Simulation summary

Si-terminated NiSi2(111) slab with Mo substituted at one Si site 1.4 Å below the surface by BEEF-vdW on rescaled rev-vdW-DF2 geometries (remark: the same calculation in rev-vdW-DF2 missed its lab check on pure metals) -> substitution energy E_sub (Mo on the Si site, elemental solid reference states) 1.28 eV, segregation energy relative to the equivalent site 4.6 Å below the surface (negative if this site is favored) 0.69 eV
Ge in place of one Rh atom 2.2 Å below the stepped Rh(211) surface by rev-vdW-DF2 (remark: this method missed its lab check on pure metals) -> substitution energy E_sub (Ge on the Rh site, elemental solid reference states) -0.93 eV, segregation energy relative to the equivalent site 4.5 Å below the surface (negative if this site is favored) -0.40 eV
Ta-site Rh in amorphous Ta4N5, mean over sites by RPBE on r2SCAN geometries (remark: not checked against measurements; a learned potential made the glass) -> substitution energy relative to bulk Rh and bulk Ta 1.66 eV
Ag in place of one Ni atom 0.3 Å below the Ni/Si-terminated NiSi(111) surface, axes b < a < c by BEEF-vdW on rescaled rev-vdW-DF2 geometries (remark: the same calculation in rev-vdW-DF2 missed its lab check on pure metals) -> substitution energy of Ag for Ni relative to solid Ag and ferromagnetic bulk Ni 1.21 eV, segregation energy relative to the equivalent site 4.0 Å below the surface (negative if this site is favored) -1.28 eV
B in place of one Si atom in the top plane of the Co/Si-terminated CoSi2(110) surface by BEEF-vdW on rescaled rev-vdW-DF2 geometries (remark: the same calculation in rev-vdW-DF2 missed its lab check on pure metals) -> reaction energy of B-for-Si substitution by BH3 gas, with 3/2 H2(g) and solid Si as by-products 0.24 eV, segregation energy relative to the equivalent site 3.8 Å below the surface (negative if this site is favored) -0.18 eV
substitutional Br at a top-layer Si site of the Si-terminated C54-TiSi2(111) surface, axes a < b < c, Br relaxes off the site by rev-vdW-DF2 (remark: this method missed its lab check on pure metals; the clean surface is partly reconstructed) -> E_sub (Br from HBr(g) − ½H2(g), Si to Si(s)) -1.40 eV, segregation energy relative to the equivalent site 4.4 Å below the surface (negative if this site is favored) -3.43 eV
Ru substituting for one Ta atom at a depth of 4.6 Å in Ta(110) by r2SCAN+rVV10 on rescaled rev-vdW-DF2 geometries (remark: the same calculation in rev-vdW-DF2 missed its lab check on pure metals) -> substitution energy E_sub (Ru on the Ta site, elemental solid reference states) -1.29 eV
substitutional Mg on one Si site 2.5 Å below the Si-terminated (112) surface of tetragonal WSi2 by rev-vdW-DF2 (remark: this method missed its lab check on pure metals) -> substitution energy E_sub (Mg on the Si site, elemental solid reference states) 1.39 eV, segregation energy relative to the equivalent site 4.4 Å below the surface (negative if this site is favored) -0.03 eV
Ge substituting for one Mo atom at a depth of 4.1 Å in Si-terminated Mo3Si(110) by BEEF-vdW on rescaled rev-vdW-DF2 geometries (remark: the same calculation in rev-vdW-DF2 missed its lab check on pure metals) -> substitution energy E_sub (Ge on the Mo site, elemental solid reference states) 1.73 eV
Au on W's site in amorphous W2N, mean over sites by r2SCAN meta-GGA (remark: not checked against measurements; a learned potential made the glass) -> substitution energy relative to bulk Au and bulk W 0.71 eV
Al-terminated Al3Ta(110) slab with Ta substituted at one Al site 4.0 Å below the surface by r2SCAN+rVV10 on rescaled rev-vdW-DF2 geometries (remark: the same calculation in rev-vdW-DF2 missed its lab check on pure metals) -> substitution energy E_sub (Ta on the Al site, elemental solid reference states) 0.99 eV
substitutional B at the Si site 0.6 Å below the Co/Si-terminated CoSi(100) surface by r2SCAN+rVV10 on rescaled rev-vdW-DF2 geometries (remark: the same calculation in rev-vdW-DF2 missed its lab check on pure metals; the slab may have a lower magnetic state; the clean slab may be magnetic) -> reaction energy of B-for-Si substitution by BH3 gas, with 3/2 H2(g) and solid Si as by-products 0.72 eV
Rh_Al defect in the first atomic plane of the Al-terminated (001) facet of θ-CuAl2, Rh relaxes off the site by RPBE on rescaled rev-vdW-DF2 geometries (remark: the same calculation in rev-vdW-DF2 missed its lab check on pure metals) -> substitution energy E_sub (Rh on the Al site, elemental solid reference states) -0.88 eV, segregation energy relative to the equivalent site 4.7 Å below the surface (negative if this site is favored) 0.00 eV
Al-substituted Mo(111) (one host atom replaced in the top layer) by rev-vdW-DF2 (remark: this method missed its lab check on pure metals) -> substitution energy E_sub (Al on the Mo site, elemental solid reference states) -1.35 eV, segregation energy relative to the equivalent site 5.2 Å below the surface (negative if this site is favored) -1.27 eV
W in place of one Cu atom 5.4 Å below the Cu(100) surface by rev-vdW-DF2 (remark: this method missed its lab check on pure metals) -> substitution energy E_sub (W on the Cu site, elemental solid reference states) 2.01 eV
Si-terminated TaSi2(10-12) slab with Zn substituted at one Si site 4.2 Å below the surface by BEEF-vdW on rescaled rev-vdW-DF2 geometries (remark: the same calculation in rev-vdW-DF2 missed its lab check on pure metals) -> substitution energy E_sub (Zn on the Si site, elemental solid reference states) 1.10 eV
substitutional Cu at the Ir site 0.3 Å below the Al/Ir-terminated IrAl(110) surface by r2SCAN+rVV10 on rescaled rev-vdW-DF2 geometries (remark: the same calculation in rev-vdW-DF2 missed its lab check on pure metals) -> substitution energy E_sub (Cu on the Ir site, elemental solid reference states) 0.84 eV, segregation energy relative to the equivalent site 4.4 Å below the surface (negative if this site is favored) -0.84 eV
Pt substituting for one Ir atom at a depth of 1.8 Å in Ir(100) by BEEF-vdW on rescaled rev-vdW-DF2 geometries (remark: the same calculation in rev-vdW-DF2 missed its lab check on pure metals; the real surface reconstructs, unlike this one) -> substitution energy E_sub (Pt on the Ir site, elemental solid reference states) 0.36 eV, segregation energy relative to the equivalent site 3.8 Å below the surface (negative if this site is favored) 0.16 eV
O in place of one Si atom 2.7 Å below the Si-terminated hexagonal MoSi2(10-11) surface, O relaxes off the site by r2SCAN+rVV10 on rescaled rev-vdW-DF2 geometries (remark: the same calculation in rev-vdW-DF2 missed its lab check on pure metals; metastable, as the impurity lies lower away from the site) -> substitution energy ΔE_sub (O reservoir: H2O gas minus H2, Si reservoir: solid Si) 2.14 eV, segregation energy relative to the equivalent site 4.5 Å below the surface (negative if this site is favored) -0.97 eV
Si_Co defect at a site 1.9 Å under the (0001) surface of ferromagnetically ordered Co by rev-vdW-DF2 (remark: this method missed its lab check on pure metals) -> substitution energy of Si for Co relative to solid Si and ferromagnetic bulk Co -0.81 eV, segregation energy relative to the equivalent site 4.0 Å below the surface (negative if this site is favored) 0.14 eV
W-site Ag in amorphous W2C, mean over sites by PBEsol on r2SCAN geometries (remark: not checked against measurements; a learned potential made the glass) -> substitution energy relative to bulk Ag and bulk W 1.80 eV
Ru on Nb's site in amorphous NbN, mean over sites by r2SCAN meta-GGA (remark: not checked against measurements; a learned potential made the glass) -> substitution energy relative to bulk Ru and bulk Nb 2.30 eV
one carbon atom incorporated on the silicon sublattice of TiSi at 0.7 Å below the Si/Ti-terminated (210) face, axes b < c < a by r2SCAN+rVV10 on rescaled rev-vdW-DF2 geometries (remark: the same calculation in rev-vdW-DF2 missed its lab check on pure metals) -> substitution energy of C for Si (C referenced to gas-phase CH4 minus 2 H2, Si to solid Si) 3.39 eV, segregation energy relative to the equivalent site 5.0 Å below the surface (negative if this site is favored) 0.24 eV
B_Al defect in the topmost plane of the Al-terminated (100) surface of RuAl by r2SCAN+rVV10 on rescaled rev-vdW-DF2 geometries (remark: the same calculation in rev-vdW-DF2 missed its lab check on pure metals; run without spin, though it may be magnetic) -> reaction energy of B-for-Al substitution by BH3 gas, with 3/2 H2(g) and solid Al as by-products -0.46 eV, segregation energy relative to the equivalent site 5.8 Å below the surface (negative if this site is favored) -1.73 eV
substitutional Br at the Si site 4.2 Å below the Ru/Si-terminated CsCl-type RuSi(110) surface by r2SCAN+rVV10 on rescaled rev-vdW-DF2 geometries (remark: the same calculation in rev-vdW-DF2 missed its lab check on pure metals) -> E_sub (Br from HBr(g) − ½H2(g), Si to Si(s)) 5.55 eV
Si-terminated ZrSi2(021) slab with Br substituted at one Si site 5.6 Å below the surface, axes c < a < b by BEEF-vdW on rescaled rev-vdW-DF2 geometries (remark: the same calculation in rev-vdW-DF2 missed its lab check on pure metals) -> E_sub (Br from HBr(g) − ½H2(g), Si to Si(s)) 2.64 eV
P in place of one Sc atom 4.9 Å below the Al/Sc-terminated Al3Sc(111) surface, P relaxes off the site by BEEF-vdW on rescaled rev-vdW-DF2 geometries (remark: the same calculation in rev-vdW-DF2 missed its lab check on pure metals) -> reaction energy of P-for-Sc substitution by PH3 gas, with 3/2 H2(g) and solid Sc as by-products 2.59 eV
Br substituting for one Ru atom at a depth of 2.1 Å in Ru(0001) by RPBE on rescaled rev-vdW-DF2 geometries (remark: the same calculation in rev-vdW-DF2 missed its lab check on pure metals) -> E_sub (Br from HBr(g) − ½H2(g), Ru to Ru(s)) 4.95 eV, segregation energy relative to the equivalent site 4.2 Å below the surface (negative if this site is favored) 0.21 eV
Mo in place of one Ti atom 4.2 Å below the TiN(100) surface by r2SCAN+rVV10 on rescaled rev-vdW-DF2 geometries (remark: the same calculation in rev-vdW-DF2 missed its lab check on pure metals) -> substitution energy E_sub (Mo on the Ti site, elemental solid reference states) 3.39 eV
Si-terminated NbSi2(10-12) slab with Mo substituted at one Si site 4.1 Å below the surface by rev-vdW-DF2 (remark: this method missed its lab check on pure metals) -> substitution energy E_sub (Mo on the Si site, elemental solid reference states) 2.21 eV
Zr-site Sb in amorphous Zr61Ni39, mean over sites by r2SCAN meta-GGA (remark: not checked against measurements; a learned potential made the glass; only 2 sites gave a value) -> substitution energy relative to bulk Sb and bulk Zr -0.87 eV
one nickel atom incorporated in gamma-phase TiAl at the aluminum lattice site 5.5 Å below the (110) surface terminated by aluminum, indices of the four-atom cell by BEEF-vdW on rescaled rev-vdW-DF2 geometries (remark: the same calculation in rev-vdW-DF2 missed its lab check on pure metals) -> substitutional incorporation energy of Ni from its ferromagnetic elemental solid, with the displaced Al placed in solid Al 0.36 eV